Calculated properties

compound, space group, case, method, remark, result
ZnB2C8N8, -, "neutral C vacancy (site 2 of 2) in a sheet, 19-atom cell", HSE, -, height between the outermost atoms 9.575 Å
(11-20)-oriented Sr2RhZn surface, R3m, 6.5 Å thick film, r²SCAN, -, work function 2.97 eV
NaAg2Cl3, I4/mmm, "(100) surface, 5.8 Å film", AM05, -, ionization potential 5.02 eV
Zr3VMo2Ge4, Amm2, -, r²SCAN, -, mean distance from Zr to its 6 nearest neighbours 2.776 Å
CsRbCaH4, Cmcm, -, r²SCAN, -, mean electron effective mass 0.82 electron masses
(110)-oriented PdNiZnIn surface, F-43m, 10.9 Å thick film, r²SCAN, -, surface energy 1.14 J/m²
ScNi2P2, I4/mmm, "V(Ni)× center, 25 atoms per supercell, pure elements as reference", GGA-PBEsol, -, formation energy 0.85 eV
Hf2Nb2VC5, R-3m, "neutral Hf vacancy, 40-atom cell", r²SCAN, -, mean outward shift of the defect site's first shell of neighbours 0.080 Å; largest shift of a host atom 0.169 Å
Zr3AuC, Cmcm, "H(i)× center, supercell of 30 atoms", r²SCAN, -, density of states within about 0.4 eV of the Fermi level 0.576 states/eV per atom
ordered Ta0.5Nb1.5MnRu3, I4mm, -, MACE-MPA-0 (machine-learned potential), -, formation energy -0.21 eV per atom
MgRu2Ge2, I4/mmm, "Mn(Ru) center, 1 out of 10", r²SCAN, -, lattice constant a 4.181 Å; lattice constant c 9.733 Å; mean distance from the doped site to its 4 nearest neighbours 2.508 Å; change in volume per atom 0.450 %
Sc3Zr, P4/mmm, "(110) surface, 11.3 Å film", PET-OMat-S (machine-learned potential), -, surface energy 1.05 J/m²
ordered In0.125Al0.875As0.875Sb0.125, Cm, "V(As)× center (site 3 of 7), supercell of 48 atoms", r²SCAN, -, mean outward shift of the defect site's first shell of neighbours -0.157 Å; largest shift of a host atom 0.684 Å
KCr3O8, P-1, "V(Cr)× center (6-fold site), supercell of 36 atoms", HSE, -, theoretical widest gap near the Fermi level 0.772 eV; theoretical gap between filled and empty levels 0.570 eV; net spin moment of the cell 3 μB; largest spin moment on one atom 1.504 μB
Ti2TaMo2, R-3m, "Ta(Ti)× center, 35 atoms per supercell, pure elements as reference", GGA-PBEsol, -, formation energy 0.01 eV
Ti4NiGaN2, P-6m2, -, r2SCAN+rVV10, -, density of states within about 0.2 eV of the Fermi level 0.663 states/eV per atom
ordered Sn0.25Ge0.75, R-3m, "Al(Sn) center, 1 out of 8", GGA-PBEsol, -, density of states within about 0.4 eV of the Fermi level 0.133 states/eV per atom
full-Heusler Ba2AuSb, -, -, HSE, -, volume 35.4 Å³ per atom
Mg4IrCu, P4/mmm, -, r2SCAN-L, doubtful: it includes the strain energy of another functional's geometry, formation energy -0.21 eV per atom
nickel dioxide (NiO2), R-3m, "two-dimensional (2D) nanosheet, thickness 1 layer", PBEsol+DMFT, -, largest lasting moment of a d shell in the paramagnet 0.000 μB; largest instantaneous moment of a d shell 1.190 μB
Ba3Ti2SnO9, P-3m1, "V(Ba)× center (site 2 of 2), 30 atoms per supercell, pure elements as reference", SevenNet-0 (machine-learned potential), -, formation energy 8.32 eV
ordered Bi3O4I0.5Cl0.5, I4/mmm, -, MACE-MPA-0 (machine-learned potential), -, bulk modulus 68 GPa
Cr6InSi, Pm-3, "Si(In)× center, 32 atoms per supercell, pure elements as reference", PET-OMat-S (machine-learned potential), -, formation energy -3.10 eV
Ba2GaBi5, I4mm, "neutral Ga vacancy, 32-atom cell", DFT-LDA, -, density of states within about 0.4 eV of the Fermi level 0.532 states/eV per atom